Calculated properties

When LaIrO5 (P-1) is calculated with DFT (r2SCAN), the calculated band-gap energy is 0.00 eV.
When HgZn2Te3 (Cc) is calculated with AMSET without the carriers' screening of phonons (r2SCAN's bands fitted to HSE06's, with spin-orbit coupling), the AMSET hole drift mobility at T = 600 K is 29 cm2/V·s, the maximum p-type power factor at 600 K from AMSET is 12.2 μW/(cm K²), the thermoelectric power from AMSET for 10¹⁹ holes/cm³ at 600 K is 358 μV/K, the p-type zT_max at 600 K for an assumed κ_lat is 0.50, the AMSET-calculated p-type mobility at 600 K along the axis with the second-highest mobility is 28 cm2/V·s and the Fröhlich scattering rate for holes in the pristine material at 600 K is 114.8 per ps.
We ran G0W0 with the Bethe-Salpeter equation (from r2SCAN) on magnesium perchlorate (P21/c) and found that its calculated optical gap E_opt from G_0W_0 plus the Bethe-Salpeter equation is 7.97 eV, its G0W0-BSE energy of the first direct exciton is 7.98 eV and its calculated exciton binding energy E_b accounted for in the optical band gap is 2.13 eV.
We ran DFT (r2SCAN) on Y3FeGe3 (C2/m) and found that its maximum atomic magnetic moment μ_max is 2.59 μ_B, its saturation magnetisation μ_0M_s is 0.00 T, its absolute DOS spin polarization at E_F is 0.00 % and its energy advantage of parallel spin alignment over the best alternative arrangement is -90 meV per magnetic atom.
We ran a model fitted to full electron-phonon transport (PBEsol, on bands fitted to HSE06's, with spin-orbit coupling) on Mg2Al2Se3S2 (P-3m1) and found that its optimal orientation-averaged p-type S²σ from a model fitted to full e-ph matrix elements is 1.8 μW/(cm K²).
When Si5Te6 (R-3m) is calculated with r2SCAN+D4, the heat of formation is 0.15 eV/atom.
We ran hybrid DFT (HSE06) on Li2GaBS4 (I-4) and found that its calculated band-gap energy is 3.98 eV.
When TiVO3 (R-3) is calculated with DFT (r2SCAN), the compression modulus is 205 GPa.
When Heusler Rh2CuSn is calculated with DFT (r2SCAN), the square root of the Fermi-surface average of v_F² is 6.11 10⁵ m/s, the ω_p (E ∥ a) is 5.15 eV, the b-axis plasma energy ħω_p is 5.15 eV and the plasma energy along the c direction is 5.15 eV.
When NpBi3 (I4/mmm) is calculated with r2SCAN, from the optical spectrum, the conduction-electron plasma energy is 5.27 eV.
When the (001) face of Sr2OTe (P4/nmm) is calculated with r2SCAN+rVV10, the specific surface energy is 0.40 J/m2.
We ran DFT (r2SCAN) on YGaN2 (Pmma) and found that its density is 5.49 g cm⁻³ and its crystal binding energy relative to isolated atoms is 5.14 eV/atom.
We ran DFT (r2SCAN) on Sc2SnTe4 (C2/m) and found that its density is 5.31 g cm⁻³, its energy above the lowest-energy combination of other phases is 24 meV per atom and its crystal binding energy relative to isolated atoms is 4.00 eV/atom.
When K2ZnGe2O6 (C2221) is calculated with DFT (r2SCAN), the heat of formation is -1.91 eV/atom.
We ran r2SCAN+rVV10 with the gap of HSE06, with independent particles on Na2Bi4O7 (P-1) and found that its imaginary refractive index k of the film at 633 nm is 0.00 and its Re(ñ) of the film at 633 nm is 2.22.
We ran rev-vdW-DF2 on Rb2OsO2F4 (I4/mmm) and found that its density is 4.84 g cm⁻³ and its energy above the lowest-energy combination of other phases is 24 meV per atom.